DFT results

- GaVSe4 (Pnc2): PBEsol (remark: without LO-TO splitting) ω_max(Γ) 266 cm⁻¹